Calculated properties

1. CH$_{2}$CNH* on Rh(111): r2SCAN+rVV10//rev-vdW-DF2 (remark: the same calculation in rev-vdW-DF2 missed its lab check on binding energies; the slab's lower magnetic state isn't used) harmonic free energy of adsorption at 10 Pa (200 °C) -1.29 eV, harmonic free energy of adsorption at 10 Pa (300 °C) -1.00 eV, harmonic free energy of adsorption at 10 Pa (400 °C) -0.72 eV
2. Ba2Nb5O9 in P4/mmm, r2SCAN structure: LAK mean Fermi velocity 5.78 ×10⁵ m/s
3. gaseous Zn(NiPr2), name: (diisopropylamido)zinc: ωB97M-V//ωB97X-D3(BJ) (remark: not checked against measurements; a ground state's spin is unsure; the ion is at best metastable) adiabatic ionization energy 6.97 eV
4. near-interface oxygen vacancy in a-SiO$_{2}$/a-InGaZnO$_{4}$, structural model 2, 5.4 Å into the amorphous SiO2 from interface 1, total charge 0, reaction: Si-Si + H2S → Si-SH + H-Si: HISS + transition-state theory with a kT/h prefactor (remark: one path at one site in one model; an end point may not be fully relaxed; not checked against measurements) log10 of the zero-point-corrected forward rate per second (at 125 °C) -16.9, log10 of the zero-point-corrected forward rate per second (at 400 °C) -4.5, log10 of the zero-point-corrected reverse rate per second (at 125 °C) -10.4, log10 of the zero-point-corrected reverse rate per second (at 400 °C) -0.7
5. gas-phase ion-pair formation e⁻ + Al(vinyl)Cl2 → AlCl2⁻ + C2H3⁺ + e⁻: ωB97M-V//ωB97X-D3(BJ) (remark: not checked against measurements) thermochemical threshold energy at 0 K 10.03 eV
6. gas-phase ion-pair formation e⁻ + AlCl2(OiPr) → AlCl(OiPr)⁺ (rearranged) + Cl⁻ + e⁻: PBE0-D3(BJ)//ωB97X-D3(BJ) (remark: not checked against measurements) thermochemical threshold energy at 0 K 8.47 eV
7. (101)-oriented α-cristobalite SiO$_{2}$ with a starting surface fluorine density of 4.9 atoms/nm² and HF then adsorbed to 1.2 molecules/nm², removal of one surface atom as H2O(g), 1.63 nm² cell: RPBE//r2SCAN+rVV10 (remark: not checked against measurements; a rebuilt layer, which a real surface needn't reach; an upper bound) removal energy (at the easiest site found, with any ligands taken from the surface) -0.31 eV
8. amorphous InGaZnO$_{4}$, Zn atom (neighbours O at 1.91, 2.01, 2.07 and 2.34 Å; nearest metal Ga at 2.98 Å; 2.04 Å from the defect) at an O vacancy (charge +2; the missing O was bonded to 1 In, 1 Ga and 1 Zn; nearest metals Zn at 2.0 Å, Ga at 2.3 Å, In at 2.5 Å, Ga at 3.1 Å and Ga at 3.3 Å): r2SCAN meta-GGA (remark: such values missed their lab check; a learned potential made the glass) quadrupole coupling C_Q of ⁶⁷Zn 39.7 MHz, field-gradient asymmetry η 0.13